Simulation summary

[r2SCAN with spin–orbit coupling] Sr₃SnS₄ [Pmm2]: valence-band spin splitting = 0.00 meV, α (VB spin splitting) = 0.14 eV Å, magnitude of the conduction-band spin splitting = 62 meV, spin-splitting strength α in the conduction band = 1.0 eV Å
[DFT (r2SCAN)] CaRhBN [P4/nmm]: calculated energy gap = 0.00 eV